(110)-oriented palladium monohydride surface in Pbam, No. 55
functional: r2SCAN
surface energy γ: 0.9 J/m2